DFT results

When diffusion of interstitial F in ZrSi2 (Cmcm) is calculated with r2SCAN+rVV10 on rescaled r2SCAN geometries (remark: not checked against measurements), the Em in the (010) plane (w/o ZPE) is 0.63 eV and the migration energy Em within the (010) plane including r2SCAN ZPE is 0.60 eV.